DFT results

V3Si on top of ZnO(10-10) by r²SCAN → interface energy 1.09 J/m²